DFT results

B3 BeTe by WC -> hole eff. mass (directional harmonic avg.) 0.277 mₑ
BaEu4Y4 (I4/mmm, tetragonal) by SevenNet-0 (machine-learned potential) -> mean atomic volume 38.8 A^3/atom
IrRu3Ge4 (R3) by BEEF-vdW -> density of states N(E) averaged over approximately E_F ± 0.2 eV 0.690 states/eV per atom
AgCrP2S6 (P2/c, monoclinic), ε_[001] = -2.4%, uniaxial by r2SCAN+rVV10 (remark: not the ground state) -> magnetic moment per atom 0.30 Bohr magnetons per atom
ordered Mg0.5Cd0.25Zn0.25S (P3m1, trigonal), (0001)-plane biaxial strain: +1.2% by PBEsol -> conduction-band effective mass 0.20 mₑ
Mg3MnO4 (Pmmm, orthorhombic), (010)-plane biaxial strain: +1.6% by rigid-ion Morse (force field) -> strain energy 4.494 meV atom⁻¹, mean biaxial stress (tension positive) 4.380 GPa
WOBr3 (C2/m, monoclinic) by MS-PBEl -> density of states N(E) averaged over approximately E_F ± 0.2 eV 0.939 states/eV per atom
Au4Ga3Pb3 (P3m1, trigonal) by PET-OMAD-S (machine-learned potential) -> K_0 71 GPa